Computed values

## ordered Hf0.5Zr0.5O2 (space group Pc), Hf-site Ti neighboring O-site N, polar orthorhombic phase, Hf and Zr in alternate (001) planes, charge +1, on the O site with 2 Hf at 2.04 to 2.14 Å and 1 Zr at 2.17 Å, atom: Ti with 6 O at 1.92 to 2.18 Å and 1 N at 2.09 Å, part of the defect
r²SCAN ΔSCF results
remark: such values missed their lab check, which had only other elements
Ti 2p core-level binding energy shift relative to substitutional Ti on the Hf site in charge state 0: -0.30 eV
initial-state component of the Ti 2p XPS chemical shift, referenced to titanium substituting for hafnium in the 0 charge state: -0.28 eV
final-state relaxation contribution to the Ti 2p BE shift (reference: Ti on the Hf sublattice at charge 0): -0.02 eV

## 4H-SiC, Si-site Ti neighboring C-site F, 4H polytype, charge +3, on the C site with 4 Si at 1.88 to 1.90 Å and the Si site with 4 C at 1.88 to 1.89 Å, atom: Ti with 3 C at 1.96 to 2.00 Å and 1 F at 2.02 Å, part of the defect
HSE06 ΔSCF on r²SCAN geometries results
remark: such values missed their lab check, which had only other elements
Ti 2p core-level binding energy shift relative to substitutional Ti on the Si site in charge state 0: 1.91 eV